Simulation summary

GAM gives Cd2HgZn2S5 in R3m a hole mass (harmonic mean over directions) of 0.464 m_e.

GLLB-SC predicts that tetragonal MgZrN2 in I4_1/amd has a calculated band gap of 2.1 eV.

HSE06+BSE predicts that HgSiF6 in R-3 (on the lattice of HgGeF6) has a binding energy of the lowest direct exciton of 1.870 eV, an energy of the lowest bright exciton of 4.506 eV and a refractive index at 589 nm with excitons of 1.582.

GGA-PBEsol predicts that Hf2As in I4/mmm has a resistivity times mean free path, ρλ (mean over directions) of 12.47 10⁻¹⁶ Ω m², a resistivity times mean free path, ρλ (in the basal plane) of 18.10 10⁻¹⁶ Ω m², a resistivity times mean free path, ρλ (along c) of 7.692 10⁻¹⁶ Ω m², a Poisson's ratio (Hill average) of 0.294, a longitudinal speed of sound in a polycrystal of 4.139 km/s and a transverse speed of sound in a polycrystal of 2.237 km/s.